Calculated properties

r²SCAN+U gives monoclinic Br4 I2 Rb2 U1 [C2/m, no. 12] a formation energy of -1.71 eV/atom.

DFT-r2SCAN gives orthorhombic Co2 Pt1 [Immm, no. 71] a formation energy of -0.05 eV/atom.

r²SCAN+rVV10 gives monoclinic C<sub>13</sub>H<sub>17</sub>BrClNO<sub>2</sub> [P2<sub>1</sub>, no. 4] a formation energy of -0.14 eV/atom.

DFT-r2SCAN gives tetragonal Ir3 Rh1 Sc4 [I4/mmm, no. 139] a formation energy of -1.11 eV/atom.

DFT-r2SCAN predicts that NaYb(CO3)2 [Pmc21] has a formation energy of -2.13 eV/atom.

DFT-r2SCAN predicts that orthorhombic Gd5 Sn4 [Pnma, no. 62] has a formation energy of -0.85 eV/atom.

r²SCAN+rVV10 predicts that monoclinic Au1 Hg1 Te2 Tl1 [P2/c, no. 13] has a formation energy of -0.14 eV/atom.

DFT-r2SCAN predicts that tetragonal Fe1 Nb1 Pd14 [P4/mmm, no. 123] has a formation energy of -0.18 eV/atom.

DFT-r2SCAN gives orthorhombic As2 Co1 Mg2 Ni1 [Ibam, no. 72] a formation energy of -0.46 eV/atom.

r²SCAN+U predicts that cubic Mo1 O6 Ra2 Ta1 [Fm-3m, no. 225] has a formation energy of -3.01 eV/atom.

DFT-r2SCAN predicts that orthorhombic B4 Ir3 Mg1 [Cmcm, no. 63] has a formation energy of -0.33 eV/atom.

DFT-r2SCAN gives hexagonal Ga3 Ir1 Mg3 Pd2 [P-62m, no. 189] a formation energy of -0.56 eV/atom.

DFT-r2SCAN predicts that monoclinic C3 N2 O1 Zr6 [C2/m, no. 12] has a formation energy of -1.68 eV/atom.

DFT-r2SCAN predicts that tetragonal Rh6 Ta1 V1 [P4/mmm, no. 123] has a formation energy of -0.52 eV/atom.

DFT-r2SCAN predicts that Ti6Sn5 [Immm] has a formation energy of -0.37 eV/atom.

r²SCAN+U predicts that CrWO4 [Cmmm] has a formation energy of -2.26 eV/atom.